DFT results

amorphous Ga-Zn oxide (Ga:Zn = 2:1), Ga atom (bonded to 4 O; 3.37 Å from the defect) at an O vacancy holding one H (charge +1; as H on metal; the missing O was bonded to 2 Ga and 1 Zn; nearest metals Ga at 1.8 Å, Zn at 2.2 Å, Ga at 2.8 Å, Ga at 3.1 Å and Ga at 3.3 Å) by LAK on r2SCAN geometries (remark: such values missed their lab check; a learned potential made the glass) → quadrupole coupling C_Q of ⁷¹Ga -13.2 MHz
amorphous InGaZnO4 (cooled at 3 K/ps), Ga atom (bonded to 4 O at 1.84 to 1.88 Å), defect-free, quenched sample 2 by r²SCAN (remark: such values missed their lab check; a learned potential made the glass) → quadrupole coupling C_Q of ⁷¹Ga -13.3 MHz, field-gradient asymmetry η 0.77
gallium zinc oxide (amorphous, 5 Ga per 1 Zn), Ga atom (bonded to 5 O at 1.87 to 2.09 Å), pristine structure from quench run 1 by LAK on r2SCAN geometries (remark: such values missed their lab check; a learned potential made the glass) → quadrupole coupling C_Q of ⁷¹Ga -24.5 MHz
amorphous phase of In-Ga-Zn-O with 2:2:1 cation stoichiometry, Ga atom (bonded to 5 O at 1.85 to 2.11 Å), pristine structure from quench run 4 by LAK on r2SCAN geometries (remark: such values missed their lab check; a learned potential made the glass) → quadrupole coupling C_Q of ⁷¹Ga -14.6 MHz
Ga2O3 (amorphous), Ga atom (bonded to 4 O; 3.60 Å from the defect) at interstitial H (charge -1; as H on metal; nearest metals Ga at 1.6 Å, Ga at 2.8 Å, Ga at 2.9 Å, Ga at 3.0 Å and Ga at 3.2 Å) by HSE06 on r2SCAN geometries (remark: such values missed their lab check; a learned potential made the glass; usually not the lowest form at this charge) → quadrupole coupling C_Q of ⁷¹Ga 5.8 MHz
indium gallium oxide (amorphous, 1 In per 1 Ga), Ga atom (neighbours O at 1.82, 1.85, 1.90 and 2.31 Å; H at 1.69 Å; nearest metal Ga at 2.95 Å; 1.69 Å from the defect) at an O vacancy holding one H (charge +1; as H on metal; the missing O was bonded to 3 In and 1 Ga; nearest metals Ga at 1.8 Å, In at 2.3 Å, In at 2.4 Å, Ga at 3.2 Å and In at 3.3 Å) by HSE06 on r2SCAN geometries (remark: such values missed their lab check; a learned potential made the glass) → quadrupole coupling C_Q of ⁷¹Ga -9.2 MHz, field-gradient asymmetry η 0.40
gallium zinc oxide (amorphous, 1 Ga per 5 Zn), Ga atom (bonded to 4 O at 1.78 to 1.96 Å), pristine structure from quench run 1 by LAK on r2SCAN geometries (remark: such values missed their lab check; a learned potential made the glass) → quadrupole coupling C_Q of ⁷¹Ga 28.5 MHz
amorphous In-Ga oxide (In:Ga = 1:5), Ga atom (bonded to 6 O at 1.89 to 2.16 Å), defect-free, quenched sample 1 by HSE06 on r2SCAN geometries (remark: such values missed their lab check; a learned potential made the glass) → quadrupole coupling C_Q of ⁷¹Ga -5.3 MHz
amorphous phase of In-Ga-Zn-O with 4:1:1 cation stoichiometry, Ga atom (bonded to 4 O; to 5 O without the defect; 3.01 Å from the defect) at interstitial H (charge -1; as H on metal; nearest metals In at 1.8 Å, In at 2.1 Å, Zn at 2.2 Å, Zn at 2.8 Å and Ga at 3.0 Å) by LAK on r2SCAN geometries (remark: such values missed their lab check; a learned potential made the glass; the structure isn't a minimum in HSE06; usually not the lowest form at this charge) → quadrupole coupling C_Q of ⁷¹Ga 24.4 MHz
indium gallium oxide (amorphous, 3 In per 1 Ga), Ga atom (bonded to 4 O at 1.83 to 1.88 Å) (the lower in coupling of 2 such), pristine structure from quench run 2 by LAK on r2SCAN geometries (remark: such values missed their lab check; a learned potential made the glass) → quadrupole coupling C_Q of ⁷¹Ga 6.3 MHz
gallium zinc oxide (amorphous, 1 Ga per 1 Zn), Ga atom (bonded to 4 O; 3.40 Å from the defect) at an O vacancy holding one H (charge -1; as H on metal; the missing O was bonded to 1 Ga and 3 Zn; nearest metals Ga at 1.5 Å, Zn at 1.7 Å, Zn at 1.8 Å, Zn at 2.0 Å and Ga at 3.3 Å) by r²SCAN (remark: such values missed their lab check; a learned potential made the glass; metals trap two of the electrons, and in HSE06 such forms are almost never as stable as charge +1) → quadrupole coupling C_Q of ⁷¹Ga -18.3 MHz, field-gradient asymmetry η 0.53
amorphous phase of In-Ga-Zn-O with 1:1:4 cation stoichiometry, Ga atom (bonded to 4 O; 2.31 Å from the defect) at interstitial H (charge -1; as H on metal; nearest metals Ga at 1.5 Å, Ga at 2.3 Å, Zn at 2.5 Å, Zn at 3.0 Å and Ga at 3.1 Å) by LAK on r2SCAN geometries (remark: such values missed their lab check; a learned potential made the glass; usually not the lowest form at this charge) → quadrupole coupling C_Q of ⁷¹Ga -10.0 MHz
amorphous phase of In-Ga-Zn-O with 3:2:1 cation stoichiometry, Ga atom (neighbours O at 1.87, 1.91, 1.93 and 2.31 Å; H at 1.56 Å; nearest metal Ga at 2.97 Å; 1.56 Å from the defect) at interstitial H (charge -1; as H on metal; nearest metals Ga at 1.6 Å, In at 2.5 Å, In at 2.7 Å, Ga at 3.2 Å and Ga at 3.3 Å) by HSE06 on r2SCAN geometries (remark: such values missed their lab check; a learned potential made the glass; usually not the lowest form at this charge; includes a lasting rearrangement of the glass) → quadrupole coupling C_Q of ⁷¹Ga -21.1 MHz, field-gradient asymmetry η 0.83
amorphous phase of In-Ga-Zn-O with 1:4:1 cation stoichiometry, Ga atom (bonded to 4 O; 3.41 Å from the defect) at an O vacancy (charge 0; the missing O was bonded to 1 In and 2 Ga; nearest metals Ga at 1.3 Å, Ga at 1.7 Å, In at 2.5 Å, Ga at 3.1 Å and Ga at 3.4 Å) by LAK on r2SCAN geometries (remark: such values missed their lab check; a learned potential made the glass) → quadrupole coupling C_Q of ⁷¹Ga 15.2 MHz
amorphous phase of In-Ga-Zn-O with 4:2:3 cation stoichiometry, Ga atom (bonded to 5 O; 3.35 Å from the defect) at an O vacancy holding two H (charge +2; as one H on metal and a hydroxyl; the missing O was bonded to 2 In and 2 Ga; nearest metals Ga at 1.8 Å, Ga at 2.2 Å, In at 2.4 Å, In at 2.5 Å and Zn at 3.5 Å) by LAK on r2SCAN geometries (remark: such values missed their lab check; a learned potential made the glass) → quadrupole coupling C_Q of ⁷¹Ga -17.5 MHz
amorphous phase of In-Ga-Zn-O with 3:1:1 cation stoichiometry, Ga atom (with a share of the trapped electrons; neighbours O at 1.85, 1.85, 1.89 and 1.91 Å; nearest metal In at 2.95 Å; 2.2 Å from the defect) at an O vacancy (charge 0; the missing O was bonded to 3 In and 1 Ga; nearest metals In at 2.1 Å, In at 2.1 Å, Ga at 2.2 Å, In at 2.4 Å and In at 2.6 Å) by LAK on r2SCAN geometries (remark: such values missed their lab check; a learned potential made the glass; it may ionize in a larger cell) → quadrupole coupling C_Q of ⁷¹Ga 27.6 MHz, field-gradient asymmetry η 0.56